Computed values

| formula | symmetry | system | method | remark | me* [m_e] |
|---|---|---|---|---|---|
| BaSn2Te3 | Pmc21 | - | r2SCAN+SOC | - | 0.24 |
| Tl2AlGaSe4 | I-42m | - | MS0 | - | 0.31 |
| In2CrAlO6 | R3 | - | DFT (LDA) | - | 0.35 |
| Sn2InSbTe5 | Cmc21 | two-dimensional crystal, 2-layer | r2SCAN+rVV10 | - | 0.31 |
| CsRbK2Pt2Te4 | C2 | - | hybrid DFT (HSE06) | doubtful | 0.43 |
| Li3BiO4 | I-43m | - | DFT (r2SCAN) | - | 0.49 |
| SnAt2 | C2/m | - | DFT (LDA) | - | 0.16 |
| Y2ScN3 | P-3m1 | - | DFT (r2SCAN) | - | 0.22 |
| LiYI4 | P2/m | - | DFT (LDA) | - | 0.63 |
| Hf2ZrTi2S10 | C2/m | sheet, 1 layer | r2SCAN+D3(BJ) | - | 0.58 |
| In2GaTeSe2 | Cm | - | r2SCAN+D3(BJ) | - | 0.12 |
| NaLiCO3 (lithium sodium carbonate) | P63/mmc | - | BLYP | - | 0.76 |